DFT results

With optB88-vdW//rev-vdW-DF2, we obtain for the surface reaction HCOO_ads → CO2_ads + H_ads on Ir(111) with 13.6 × 10¹⁴ cm⁻² of preadsorbed F (1.03 nm² cell) (remark: the same calculation in rev-vdW-DF2 missed its lab check on clean surfaces' barriers; the barrier may be too high, as the path starts above the reactants' lowest state; the saddle is mainly another motion than the bond's breaking; it binds differently on the clean surface) an energy of the transition state less that on the clean surface, both relative to the gas of 0.08 eV.
With transition-state theory on ωB97M-V//r2SCAN+rVV10, we obtain for the reaction O-H* + Hf(MeCp)2Me(OMe) → O-Hf(MeCp)2Me* + MeOH (Hf(MeCp)2Me(OMe) = methoxo(methyl)bis(methylcyclopentadienyl)hafnium) at a full inhibitor layer of trimethoxy(propyl)silane (bound by Si(nPr)(OMe)3 + H* → SiC5H13O2* + CH4O; 2.5 per nm²), less one molecule per cell, on a-HfO2 with an OH site density of 6.7 sites/nm² (1.19 nm² cell, gas at 10 Pa) (remark: not checked against measurements; from a constrained structure, not a true saddle; one patch of a glass that a learned potential made; the products lie above the transition state; the separated products may be too high; with estimated vibrations) a log10 of the net rate per site in s⁻¹, ignoring competing reactions (150 °C) of -10.3, a log10 of the net rate per site in s⁻¹, ignoring competing reactions (250 °C) of -8.4 and a log10 of the net rate per site in s⁻¹, ignoring competing reactions (350 °C) of -7.5.
With HSE06, we obtain for a substitutional carbon atom complexed with a single vacancy in Si-I (in its lowest form at each charge) (remark: the spin is unsure) a transition level above valence band (+1/0) of 0.21 eV, a pressure coefficient of the transition level's height above the valence band (+1/0) of -36 meV/GPa and a pressure coefficient of the transition level's depth below the conduction band (+1/0) of 19 meV/GPa.
Calculations on the reaction Mg* + 2 F* + 2 Al(CH3)3(g) → Mg vacancy + Mg(CH3)2(g) + 2 AlF(CH3)2(g) at a top Mg atom (originally bonded to 5 F) on MgF2(110) (1.58 nm² cell) with HSE06-D3(BJ)//r2SCAN+rVV10 (remark: r2SCAN+rVV10 missed its lab check on which materials etch) yield an overall reaction energy per atom removed of 5.89 eV.
Calculations on an O atom (bonded to 2 In and 1 Ga; 3.06 Å from the defect) at an O vacancy holding one H (charge -1; as H on metal; the missing O was bonded to 4 In; nearest metals Ga at 1.7 Å, In at 1.7 Å, In at 1.8 Å, In at 3.2 Å and Zn at 3.6 Å) in amorphous 4:1:1 indium-gallium-zinc oxide with r²SCAN (remark: not checked against measurements; a learned potential made the glass; it may ionize in a larger cell; metals trap two of the electrons, and in HSE06 such forms are almost never as stable as charge +1; without the cell's charged background, about 0.2 eV higher per unit of positive charge; with the core hole its sign may differ) yield an initial-state O 1s binding-energy shift (relative to its element's mean in the defect-free film) of -0.26 eV and an initial-state O 1s binding-energy shift (relative to the same atom without the defect) of -0.24 eV.
Calculations on the gas-phase reaction TaCl4(NHMe) → TaCl4 + NHMe with a collision-limit estimate on PBE0-D3(BJ) (remark: not checked against measurements) yield a log10 of an upper bound on the high-pressure rate constant in s⁻¹ (200 °C) of -16.3, a log10 of an upper bound on the high-pressure rate constant in s⁻¹ (300 °C) of -10.2 and a log10 of an upper bound on the high-pressure rate constant in s⁻¹ (400 °C) of -5.9.
With r2SCAN ΔSCF on r2SCAN+rVV10 geometries, we obtain for a C atom (in C5H7O2, which has no bond to the surface; bonded to O and 2 C; one of 2 alike) of reacted acetylacetone (enol) (split into C5H7O2 (with no bond to the surface) and H (on N)) on (0001) surface of β-Si3N4 with NH2 and NH coverages of 6.0 and 6.0 nm⁻² (coverage 0.67 per nm²) (remark: not checked against measurements; other products may be lower) a core-level C 1s binding-energy shift (relative to C bonded to O and 2 C in gaseous Hacac, 1.31, 1.38 and 1.49 Å from its heavy neighbours) of -2.40 eV, an initial-state part of the C 1s shift (relative to C bonded to O and 2 C in gaseous Hacac, 1.31, 1.38 and 1.49 Å from its heavy neighbours) of -1.41 eV and a final-state (screening) part of the C 1s shift (relative to C bonded to O and 2 C in gaseous Hacac, 1.31, 1.38 and 1.49 Å from its heavy neighbours) of -0.99 eV.
With ωB97M-V//ωB97X-D3(BJ), we obtain for gaseous ZrI2 (name: zirconium diiodide) (remark: a ground state's spin is unsure) a Zr 5s share of the extra electron's orbital in the relaxed anion of 53 %, a Zr 4d share of the extra electron's orbital in the relaxed anion of 45 % and a root-mean-square radius of the extra electron's orbital in the relaxed anion of 2.1 Å.
With PBE0-D3(BJ)//ωB97X-D3(BJ), we obtain for the gas-phase dissociative electron attachment e⁻ + GeCl2(OMe) → GeCl2⁻ + OCH3 (remark: not checked against measurements) a thermochemical threshold energy at 0 K of 0.14 eV.
With r2SCAN+rVV10, we obtain for the reaction SiH3Cl(g) → SiH3* + Cl* (dissociative adsorption) at two bonded surface atoms (bare Ge and bare Ge) on otherwise H-passivated Ge(110) surface (1.36 nm² cell) a length of the new Si-Ge bond in the product of 2.39 Å and a length of the new Cl-Ge bond in the product of 2.21 Å.
Calculations on gaseous W(CO)3(NH3)⁻ (doublet, anion of: amminetricarbonyltungsten) with ωB97X-D3(BJ) yield a largest C-W-N angle of 172 degrees.
With r²SCAN, we obtain for Ge (Fd-3m) with Sn on 1.56% of the Ge sites (6.8×10²⁰ cm⁻³) (periodic array of neutral dopants, at the undoped r2SCAN lattice, no spin-orbit coupling, conduction band edge taken at L) (remark: not checked against measurements) a shift on doping of the lowest level into which the conduction band edge splits of -0.003 eV, a spectral weight of the lowest level into which the conduction band edge splits of 74 %, a shift on doping of the second-lowest level into which the conduction band edge splits of 0.132 eV and a spectral weight of the second-lowest level into which the conduction band edge splits of 18 %.
Calculations on C [Fd-3m] (in biaxial tension in (111), equal strains in the plane, free along its normal) with HSE06 on r2SCAN geometries (remark: not checked against measurements) yield an ideal biaxial strength (estimated at r2SCAN's peak strain) of 105.9 GPa.
With r²SCAN, we obtain for Ti at the Σ5 symmetric tilt grain boundary on the (310) plane with [001] tilt axis in fcc Rh (substituting on the most compressed Rh site, one solute atom per 0.91 nm²) (remark: this method missed its lab check) a segregation energy from a substitutional site in bulk Rh (negative if bound) of -0.18 eV.
With r2SCAN-D4//rev-vdW-DF2, we obtain for the sublimation 1/2 Hf2(NMe2)8(s) → HfC8H24N4(g) (molecular crystal, space group C2/c, 2 formula units per primitive cell) (remark: the same calculation in rev-vdW-DF2 missed its lab check on differences between like compounds) a static sublimation energy (no vibrations) of 97.6 kJ/mol and a sublimation enthalpy at 298 K of 90.8 kJ/mol.
Calculations on an O atom (bonded to 2 In and 1 Ga; 1.52 Å from the defect) at interstitial H (charge +1; as a hydroxyl; nearest metals Ga at 2.5 Å, In at 2.6 Å, In at 2.7 Å, In at 2.9 Å and Ga at 2.9 Å) in a-InGaZnO4 with r²SCAN (remark: such values missed their lab check; a learned potential made the glass; includes a lasting rearrangement of the glass) yield a quadrupole coupling C_Q of ¹⁷O of -2.66 MHz and a field-gradient asymmetry η of 0.73.
With harmonic transition-state theory on r2SCAN+rVV10//rev-vdW-DF2, we obtain for the reaction Ti(cyclo[CCHCHCHCH])* → Ti* + cyclo[CCHCHCHCH]* on Si-terminated C49-TiSi2(021) (axes a < c < b) (remark: the same calculation in rev-vdW-DF2 missed its lab check on barriers) a log10 of the forward rate constant in s⁻¹ (200 °C) of -11.9, a log10 of the forward rate constant in s⁻¹ (300 °C) of -7.4, a log10 of the forward rate constant in s⁻¹ (400 °C) of -4.3 and a log10 of the backward rate constant in s⁻¹ (300 °C, per site at unit coverages) of 4.5.
With r2SCAN-D4//ωB97X-D3(BJ), we obtain for gaseous Si(NH2)(OMe)2 (name: amidodimethoxosilicon) (remark: not checked against measurements) a vertical ionization energy of 7.58 eV, an adiabatic ionization energy of 5.95 eV, a vertical electron affinity of 0.23 eV, an adiabatic electron affinity of 1.01 eV and an anion vertical detachment energy of 1.87 eV.
With HSE06 on r2SCAN+rVV10 geometries, we obtain for the nonpolar orthorhombic Pbcn polymorph of HfO2 at an Sn cation fraction of 6.25% (stress-free, one quasi-random Hf30Sn2O64 cell) (remark: not checked against measurements) an energy relative to the polar Pca21 phase of -28.5 meV per formula unit.
With r2SCAN ΔSCF, we obtain for a Ga atom (neighbours O at 1.81, 1.86 and 1.97 Å; H at 1.56 Å; nearest metal Zn at 2.87 Å; 1.56 Å from the defect) at an O vacancy holding two H (charge 0; as two H on metals; the missing O was bonded to 2 Ga and 1 Zn; nearest metals Ga at 1.9 Å, Zn at 1.9 Å, Ga at 2.2 Å, Ga at 2.8 Å and In at 3.6 Å) in amorphous 2:1:1 indium-gallium-zinc oxide (remark: not checked against measurements; a learned potential made the glass; includes a lasting rearrangement of the glass) a core-level Ga 2p binding-energy shift (relative to its element's mean in the defect-free film) of 0.28 eV.
With transition-state theory on r2SCAN+rVV10, we obtain for the reaction O-H* + CoCp2 → O-Co(C5H5)* + CpH (CoCp2 = bis(cyclopentadienyl)cobalt) at a full inhibitor layer of (dimethylamino)trimethylsilane (bound by SiMe3(NMe2) + H* → SiC3H9* + C2H7N; 2.8 per nm²), less one molecule per cell, on amorphous SiO2 with 4.1 OH per nm² (1.45 nm² cell, gas at 10 Pa) (remark: not checked against measurements; one patch of a glass that a learned potential made; the slab has a lower form; with estimated vibrations) a log10 of the net rate per site in s⁻¹, ignoring competing reactions (150 °C) of -10.8, a log10 of the net rate per site in s⁻¹, ignoring competing reactions (250 °C) of -9.0 and a log10 of the net rate per site in s⁻¹, ignoring competing reactions (350 °C) of -7.8.
Calculations on rutile-structured TiO2 with 2 aluminum substituted for titanium and 1 missing oxygen atom per 8 formula units (lowest arrangement found, (101) film strained 50% of the way to the lattice of IrO2, space group P1, the ideal rutile cell's axes, single domain at 0 K and fixed strain) with GGA-PBEsol (remark: the same calculation in r2SCAN+rVV10 missed its lab check; r2SCAN+rVV10 missed a lab check of how strain shifts anatase's soft mode; undoped rutile TiO2 comes out much too soft) yield a polarization induced by 1 MV/cm (normal to the film, in the softer sense) of 6.03 μC/cm² and an energy density stored at 1 MV/cm (normal to the film, in the softer sense) of 3.00 J/cm³.
Calculations on an O atom (bonded to 1 In and 2 Zn; to 1 In and 4 Zn without the defect; 3.76 Å from the defect) at interstitial H (charge +1; as a hydroxyl; nearest metals Zn at 2.3 Å, Zn at 2.4 Å, Zn at 2.4 Å, Zn at 2.6 Å and Zn at 2.6 Å) in amorphous In-Zn oxide (In:Zn = 1:3) with r²SCAN (remark: not checked against measurements; a learned potential made the glass; without the cell's charged background, about 0.2 eV higher per unit of positive charge; with the core hole its sign may differ) yield an initial-state O 1s binding-energy shift (relative to its element's mean in the defect-free film) of 0.12 eV and an initial-state O 1s binding-energy shift (relative to the same atom without the defect) of 0.16 eV.
Calculations on the reaction Al(CH3CH(CH2)CH3)2(CH3O)* → Al(CH3CH(CH2)CH3)(CH3O)* + CH3CH(CH2)CH3* on Al-terminated Al3Ta(110) with rev-vdW-DF2 (remark: this method puts whole depositions too far uphill; a bond is so stretched that an adsorbate may be little more than its pieces) yield a reaction energy (each species adsorbed separately) of 0.20 eV.